amorphous SiO2 with 4.1 OH per nm², reaction BuNH2 → C4H10N* + H* (by N-H scission, opening one of the surface's Si-O bonds; BuNH2 = butylamine), 1.45 nm² cell, gas at 10 Pa by transition-state theory on rev-vdW-DF2//r2SCAN+rVV10 (remark: this method missed its lab check on sticking probabilities; one patch of a glass that a learned potential made; the slab has a lower form; with estimated vibrations) => log10 of the rate constant of the reaction from the adsorbed state in s⁻¹ (250 °C) -3.0
amorphous Si3N4 with 4.3 NH2 and 4.3 NH per nm², reaction N-H* + HfCl4 → N-HfCl3* + HCl at a full inhibitor layer of 1,2,4-triazole (bound by triazole + NH2* → C2H2N3* + NH3; 3.4 per nm²), less one molecule per cell,, 1.16 nm² cell, gas at 10 Pa by transition-state theory on HSE06-D3(BJ)//r2SCAN+rVV10 (remark: not checked against measurements; an unconfirmed saddle; its edge-sharing tetrahedra may be unusually reactive; one patch of a glass that a learned potential made; the slab has a lower form; with estimated vibrations) => log10 of the rate constant of the reaction from the adsorbed state in s⁻¹ (250 °C) -7.9
amorphous HfO₂ surface with an OH density of 6.7 nm⁻², reaction Hf(NMe2)4 → HfC8H24N4(H)* (in which the surface's O-H bond parts, with what it took from the surface in brackets; Hf(NMe2)4 = tetrakis(dimethylamido)hafnium) at a full inhibitor layer of methanesulfonic acid (bound by MeSO3H + OH* → CH3SO3* + H2O; 4.2 per nm²), 1.19 nm² cell, gas at 10 Pa by transition-state theory on ωB97M-V//r2SCAN+rVV10 (remark: not checked against measurements; one patch of a glass that a learned potential made; other bonds change too; with estimated vibrations) => log10 of the rate constant of the reaction from the adsorbed state in s⁻¹ (250 °C) -1.5
amorphous Al2O3 with 7.2 OH per nm², reaction O-H* + Ru(EtCp)2 → O-Ru(EtCp)* + EtCpH (Ru(EtCp)2 = bis(ethylcyclopentadienyl)ruthenium) at a full inhibitor layer of butylphosphonic acid (bound by BuPO3H2 + OH* → PC4H10O3* + H2O; 5.4 per nm²), less one molecule per cell,, 1.11 nm² cell, gas at 10 Pa by transition-state theory on rev-vdW-DF2//r2SCAN+rVV10 (remark: not checked against measurements; a structure isn't fully relaxed; from a constrained structure, not a true saddle; one patch of a glass that a learned potential made; the reference layer relaxed to a lower form; the slab has a lower form; with estimated vibrations) => log10 of the rate constant of the reaction from the adsorbed state in s⁻¹ (250 °C) -51.0